formula	system	functional	remark	result
aqueous oxidation of the Si-Sb bond of Si(OH)3-SbH2 (a cluster model of antimony-doped silicon) by peracetic acid	alternative path (not the lowest found) via multi-step oxidation, 3 extra explicit waters, 1 M etchant	LC-ωPBE-D3(BJ)/SMD//B3LYP-D4	this method missed its lab check	overall free-energy barrier ΔG‡ (25 °C, largest climb from the reactants or any earlier minimum) 89.5 kJ mol⁻¹
aqueous-phase reaction of HF with SiF3-SiH2SiH3 (Si cluster model) that breaks the Si-Si bond	3 extra explicit H2O, [etchant] = 1 M, associative pathway	ωB97M-V/SMD//B3LYP-D4	this method missed its lab check; B3LYP-D4 and ωB97M-V disagree, so the saddle may be misplaced	overall free-energy barrier ΔG‡ (25 °C, largest climb from the reactants or any earlier minimum) 92.3 kJ mol⁻¹; log10 of the pseudo-first-order Eyring rate constant per bond in s⁻¹ at 25 °C and 1 mol/L etchant -3.4; Eyring log(k2/M⁻¹ s⁻¹) per bond at 25 °C and infinite dilution -3.4
Si(OH)3–CH3 + H3O⁺(aq) (Si–C acid hydrolysis, low-k OSG cluster model)	4 additional explicit H₂O, etchant at 1 mol L⁻¹, alternative pathway (direct, no adduct) rather than the lowest found	PBE0-D3(BJ)/SMD//B3LYP-D4	this method missed its lab check; probably too high, as the hydronium must stay beside the bond	overall free-energy barrier ΔG‡ (25 °C, largest climb from the reactants or any earlier minimum) 165.4 kJ mol⁻¹
silicon nitride wet-etch step in which aqueous F⁻ with NH4⁺ breaks the Si-N bond of the model cluster Si(NHSiH3)(OH)2-NHSiH3	associative reaction path, 1 M etchant as a preformed complex, 3 added explicit waters	ωB97M-V/SMD//B3LYP-D4	this method missed its lab check; ωB97M-V's Si-N barriers are far below those from measured etch rates	overall free-energy barrier ΔG‡ (25 °C, largest climb from the reactants or any earlier minimum) 41.6 kJ mol⁻¹; log10(k_Eyring/s⁻¹) per bond at 25 °C with 1 mol/L pre-associated etchant 5.5
the aqueous cleavage of the Zn-Se bond of Zn(OH)(H2O)2-SeH (a cluster model of ZnSe) by acid hydrolysis with H3O⁺	3 further explicit waters, etchant at 1 mol/L, hydrolysis	LC-ωPBE-D3(BJ)/SMD//B3LYP-D4	this method missed its lab check; the metal has fewer neighbors than in many solids, so may react far more easily than its film; the metal may hold too few waters; ωB97M-V's barriers on metals are below measured ones	overall free-energy barrier ΔG‡ (25 °C, largest climb from the reactants or any earlier minimum) 51.3 kJ mol⁻¹; log10 of the pseudo-first-order Eyring rate constant per bond in s⁻¹ at 25 °C and 1 mol/L etchant 3.8
aqueous cleavage of the Si-H bond of Si(OH)3-H by F⁻ with NH4⁺	associative reaction path, 1 M etchant as a preformed complex, 3 added explicit waters	ωB97M-V/C-PCM//B3LYP-D4	this method missed its lab check	overall free-energy barrier ΔG‡ (25 °C, largest climb from the reactants or any earlier minimum) 73.2 kJ mol⁻¹; log10(k_Eyring/s⁻¹) per bond at 25 °C with 1 mol/L pre-associated etchant 0.0
the aqueous cleavage of the W-O bond of WO2(OH)-OWO2OH (a cluster model of WO3) by HF	4 further explicit waters, etchant at 1 mol/L, a path on which the metal first binds the new group	ωB97M-V/C-PCM//B3LYP-D4	this method missed its lab check; the metal has fewer neighbors than in many solids, so may react far more easily than its film; the metal may hold too few waters; ωB97M-V's barriers on metals are below measured ones; forms with a further bridge, which can be much lower, were left out	overall free-energy barrier ΔG‡ (25 °C, largest climb from the reactants or any earlier minimum) 57.5 kJ mol⁻¹; log10 of the pseudo-first-order Eyring rate constant per bond in s⁻¹ at 25 °C and 1 mol/L etchant 2.7
Sn(OH)–OSnOH + H3O⁺(aq) (Sn–O acid hydrolysis, SnO cluster model)	3 additional explicit water molecules, 1 M etchant, hydrolysis	PBE0-D3(BJ)/SMD//B3LYP-D4	this method missed its lab check; rough, as its top isn't a saddle; the metal has fewer neighbors than in many solids, so may react far more easily than its film; the metal may hold too few waters; ωB97M-V's barriers on metals are below measured ones; forms with a further bridge, which can be much lower, were left out	overall free-energy barrier ΔG‡ (25 °C, largest climb from the reactants or any earlier minimum) 39.1 kJ mol⁻¹; log10 of the pseudo-first-order Eyring rate constant per bond in s⁻¹ at 25 °C and 1 mol/L etchant 5.9